DFT results

bare, unpassivated amorphous InGaZnO<sub>4</sub>, Cl atom (bonded to 2 Zn of the surface) of reacted MoO2Cl2 (split into ClMoO2 (on Ga and O) and Cl (on Zn)), surface coverage 0.86 nm⁻²; r²SCAN on r²SCAN+rVV10 geometries (remark: one small patch, and a learned potential made the glass; other products may be lower); initial-state Bader charge of Cl (no core hole) -0.63 e; Bader charge of Cl with the core hole (hole charge included) 0.06 e; Bader electrons gained by the adsorbate upon core-hole creation (overestimates the charge transfer) 0.27